Simulation summary

## SmCoGe (P4/nmm)
PET-OMat-S (machine-learned potential) results
c44: 32.47 GPa
Hill-averaged Poisson ratio: 0.286
longitudinal wave speed cL in a polycrystal: 3.797 km/s
aggregate shear-wave velocity VS: 2.079 km/s
Debye characteristic temperature from elastic data: 257.5 K

## 4H-Ge (P63/mmc)
optB88-vdW results
c44: 35.33 GPa
Hill-averaged Poisson ratio: 0.203
theoretical Vickers hardness (Hv, empirical model): 6.165 GPa
longitudinal wave speed cL in a polycrystal: 4.696 km/s
aggregate shear-wave velocity VS: 2.868 km/s
Debye characteristic temperature from elastic data: 325.5 K
lab value: Ge (Fd-3m): Poisson's ratio = 0.28, longitudinal speed of sound = 5400 m/s, transverse speed of sound = 3.18 km/s (298 K, quasi-isotropic); Ge (diamond, Fd-3m): Knoop hardness = 800 kgf/mm² (298 K); Ge (phase not stated): Debye temperature = 354 K (80 K, calorimetric)

## TiFeSi (P63/mmc)
PET-OMat-S (machine-learned potential) results
c44: 15.04 GPa
Hill-averaged Poisson ratio: 0.422
longitudinal wave speed cL in a polycrystal: 5.846 km/s
aggregate shear-wave velocity VS: 2.143 km/s
Debye characteristic temperature from elastic data: 308.4 K

## MnPt3 (P63/mmc), in the MnFe3 lattice
DFT (PBEsol) results
c44: 246.2 GPa
Hill-averaged Poisson ratio: 0.385
longitudinal wave speed cL in a polycrystal: 7.769 km/s
aggregate shear-wave velocity VS: 3.361 km/s
Debye characteristic temperature from elastic data: 524.5 K